DFT results

PBEsol on HSE06 geometries run on hexagonal La2O3 in P-3m1, Zr on La's site next to a vacancy of O, charge +2, spin 1/2, on the O site with 4 La at a mean 2.39 Å, about C3v symmetry, nucleus: La with 6 O at 2.36 to 2.65 Å, with the most spin, mean of 3 alike (remark: hardly checked against measurements for such a metal; the orbital term is left out, and may be large; the isotropic part lacks core polarization) finished: isotropic ¹³⁹La hyperfine coupling a = 218 MHz, axial ¹³⁹La hyperfine coupling b (A∥ = a + 2b) = 23.0 MHz